{"formula": "clean α-Al2O3(0001) surface", "case": "ordered monolayer of the thiol C12H23F3S (R-SH → RS* + H*, R = 12,12,12-trifluorododecyl, H* on a surface anion), 2.56 molecules per nm², 1 per cell", "xc": "rev-vdW-DF2", "remark": "not checked against measurements", "reaction energy per molecule (from the uncoated surface and the gas, negative if favourable) [eV]": -2.33, "reaction energy per area (from the uncoated surface and the gas, negative if favourable) [eV/nm²]": -6.0}
{"formula": "(100) face of bare copper", "case": "ordered monolayer of the thiol C6H6S (R-SH → RS* + ½ H2, R = phenyl), 4.51 molecules per nm², 2 per cell", "xc": "rev-vdW-DF2", "remark": "not checked against measurements; without the metal adatoms that real thiolates bind", "reaction energy per molecule (from the uncoated surface and the gas, negative if favourable) [eV]": -1.75, "reaction energy per area (from the uncoated surface and the gas, negative if favourable) [eV/nm²]": -7.9}
{"formula": "bare W(110)", "case": "ordered monolayer of the amine C8H19N (R-NH2 → RNH2*, R = octyl), 3.54 molecules per nm², 1 per cell", "xc": "r2SCAN+rVV10 on rev-vdW-DF2 geometries", "remark": "not checked against measurements", "reaction energy per molecule (from the uncoated surface and the gas, negative if favourable) [eV]": -1.91, "work function of the uncoated surface [eV]": 5.02}
{"formula": "bare monoclinic ZrO2(-111)", "case": "ordered monolayer of the amine C18H39N (R-NH2 → RNH2*, R = octadecyl), 4.51 molecules per nm², 2 per cell", "xc": "rev-vdW-DF2", "remark": "not checked against measurements", "reaction energy per molecule (from the uncoated surface and the gas, negative if favourable) [eV]": -2.39, "reaction energy per area (from the uncoated surface and the gas, negative if favourable) [eV/nm²]": -10.8}
{"formula": "4H-SiC(0001), with one OH on each top Si atom", "case": "ordered monolayer of the silanetriol C8H20O3Si (O-H* + R-Si(OH)3 → O-Si(OH)2R* + H2O, R = octyl), 4.07 molecules per nm², 1 per cell", "xc": "rev-vdW-DF2", "remark": "not checked against measurements; on the hexagonally stacked one of this polytype's two terraces; the silanes aren't cross-linked", "reaction energy per molecule (from the uncoated surface and the gas, negative if favourable) [eV]": -0.96, "reaction energy per area (from the uncoated surface and the gas, negative if favourable) [eV/nm²]": -3.9}
{"formula": "2×1 reconstruction of Si(100) with one H at each end of every dimer", "case": "ordered monolayer of the alkene C14H12 (Si-H* + R-CH=CH2 → Si-CH2CH2R*, R = biphenyl-4-yl), 3.38 molecules per nm², 2 per cell", "xc": "optB88-vdW on rev-vdW-DF2 geometries", "remark": "not checked against measurements", "reaction energy per molecule (from the uncoated surface and the gas, negative if favourable) [eV]": -2.20}
{"formula": "bare Co(0001)", "case": "ordered monolayer of the phosphonic acid C11H25O3P (R-PO(OH)2 → RPO3H* + ½ H2, R = undecyl), 3.81 molecules per nm², 1 per cell", "xc": "BEEF-vdW on rev-vdW-DF2 geometries", "remark": "not checked against measurements", "reaction energy per molecule (from the uncoated surface and the gas, negative if favourable) [eV]": -1.56, "work function of the uncoated surface [eV]": 5.14}
{"formula": "bare (101) surface of anatase TiO2", "case": "ordered monolayer of the alcohol C18H38O (R-OH → RO* + H*, R = octadecyl, H* on a surface anion), 3.45 molecules per nm², 2 per cell", "xc": "BEEF-vdW on rev-vdW-DF2 geometries", "remark": "not checked against measurements; protons moved, so the layer isn't quite the equation's product", "reaction energy per molecule (from the uncoated surface and the gas, negative if favourable) [eV]": -2.02}
{"formula": "bare Cu2O(111)", "case": "ordered monolayer of the thiol C6H6S (R-SH → RS* + H*, R = phenyl, H* on a surface anion), 3.23 molecules per nm², 1 per cell", "xc": "r2SCAN+rVV10 on rev-vdW-DF2 geometries", "remark": "not checked against measurements; a non-stoichiometric surface may be more stable; includes a rearrangement of the surface", "reaction energy per molecule (from the uncoated surface and the gas, negative if favourable) [eV]": -2.35}
{"formula": "bare monoclinic HfO2(001)", "case": "ordered monolayer of the amine C4H11N (R-NH2 → RNH2*, R = butyl), 3.79 molecules per nm², 1 per cell", "xc": "r2SCAN+rVV10 on rev-vdW-DF2 geometries", "remark": "not checked against measurements", "reaction energy per molecule (from the uncoated surface and the gas, negative if favourable) [eV]": -1.99}
{"formula": "(111) face of bare gold", "case": "ordered monolayer of the carboxylic acid C13H26O2 (R-COOH → RCOO* + ½ H2, R = dodecyl), 3.92 molecules per nm², 2 per cell", "xc": "r2SCAN+rVV10 on rev-vdW-DF2 geometries", "remark": "not checked against measurements; without the herringbone reconstruction", "reaction energy per molecule (from the uncoated surface and the gas, negative if favourable) [eV]": -0.77, "work function of the uncoated surface [eV]": 5.30}
{"formula": "α-cristobalite SiO2(101) slab with a single-silanol surface coverage of 4.9 per nm²", "case": "ordered monolayer of the aminosilane C15H35NSi (O-H* + R-SiMe2(NMe2) → O-SiMe2R* + HNMe2, R = undecyl), 2.45 molecules per nm², 2 per cell", "xc": "r2SCAN+rVV10 on rev-vdW-DF2 geometries", "remark": "not checked against measurements", "reaction energy per molecule (from the uncoated surface and the gas, negative if favourable) [eV]": -1.56}
{"formula": "bare m-WO3(001) surface", "case": "ordered monolayer of the phosphonic acid C12H11O3P (R-PO(OH)2 → RPO3H* + H*, R = biphenyl-4-yl, H* on a surface anion), 3.69 molecules per nm², 2 per cell", "xc": "rev-vdW-DF2", "remark": "not checked against measurements; protons moved, so the layer isn't quite the equation's product", "reaction energy per molecule (from the uncoated surface and the gas, negative if favourable) [eV]": -2.59, "reaction energy per area (from the uncoated surface and the gas, negative if favourable) [eV/nm²]": -9.5}
{"formula": "bare Ir(111)", "case": "ordered monolayer of the thiol C18H38S (R-SH → RS* + ½ H2, R = octadecyl), 3.93 molecules per nm², 1 per cell", "xc": "optB88-vdW on rev-vdW-DF2 geometries", "remark": "not checked against measurements; a thicker slab probably binds a little more strongly", "reaction energy per molecule (from the uncoated surface and the gas, negative if favourable) [eV]": -3.79}
{"formula": "(110) face of bare tantalum", "case": "ordered monolayer of the thiol C10H5F17S (R-SH → RS* + ½ H2, R = 1H,1H,2H,2H-perfluorodecyl), 2.61 molecules per nm², 1 per cell", "xc": "BEEF-vdW on rev-vdW-DF2 geometries", "remark": "not checked against measurements", "reaction energy per molecule (from the uncoated surface and the gas, negative if favourable) [eV]": -3.25, "work function of the uncoated surface [eV]": 5.01}
{"formula": "bare TiN(100)", "case": "ordered monolayer of the thiol C10H5F17S (R-SH → RS* + ½ H2, R = 1H,1H,2H,2H-perfluorodecyl), 2.8 molecules per nm², 1 per cell", "xc": "rev-vdW-DF2", "remark": "not checked against measurements", "reaction energy per molecule (from the uncoated surface and the gas, negative if favourable) [eV]": -1.87, "reaction energy per area (from the uncoated surface and the gas, negative if favourable) [eV/nm²]": -5.2, "work function of the uncoated surface [eV]": 3.20}
{"formula": "(110) face of bare molybdenum", "case": "ordered monolayer of the phosphonic acid C2H7O3P (R-PO(OH)2 → RPO3H* + ½ H2, R = ethyl), 4.09 molecules per nm², 2 per cell", "xc": "BEEF-vdW on rev-vdW-DF2 geometries", "remark": "not checked against measurements", "reaction energy per molecule (from the uncoated surface and the gas, negative if favourable) [eV]": -2.27, "work function of the uncoated surface [eV]": 4.80}
{"formula": "(111) face of bare silver", "case": "ordered monolayer of the phosphonic acid C18H39O3P (R-PO(OH)2 → RPO3H* + ½ H2, R = octadecyl), 3.97 molecules per nm², 2 per cell", "xc": "optB88-vdW on rev-vdW-DF2 geometries", "remark": "not checked against measurements", "reaction energy per molecule (from the uncoated surface and the gas, negative if favourable) [eV]": -3.31}
{"formula": "β-Si3N4(0001) with 6.0 OH and 6.0 NH per nm²", "case": "ordered monolayer of the silanetriol C6H8O3Si (O-H* + R-Si(OH)3 → O-Si(OH)2R* + H2O, R = phenyl), 4 molecules per nm², 2 per cell", "xc": "BEEF-vdW on rev-vdW-DF2 geometries", "remark": "not checked against measurements; the silanes aren't cross-linked", "reaction energy per molecule (from the uncoated surface and the gas, negative if favourable) [eV]": -0.43}
{"formula": "(0001) face of bare ruthenium", "case": "ordered monolayer of the alcohol C4H10O (R-OH → RO* + ½ H2, R = butyl), 5.29 molecules per nm², 1 per cell", "xc": "rev-vdW-DF2", "remark": "not checked against measurements", "reaction energy per molecule (from the uncoated surface and the gas, negative if favourable) [eV]": -1.00, "reaction energy per area (from the uncoated surface and the gas, negative if favourable) [eV/nm²]": -5.3, "work function of the uncoated surface [eV]": 5.33}
{"formula": "bare wurtzite ZnO(10-10)", "case": "ordered monolayer of the thiol C18H38S (R-SH → RS* + H*, R = octadecyl, H* on a surface anion), 4.47 molecules per nm², 3 per cell", "xc": "optB88-vdW on rev-vdW-DF2 geometries", "remark": "not checked against measurements", "reaction energy per molecule (from the uncoated surface and the gas, negative if favourable) [eV]": -3.86}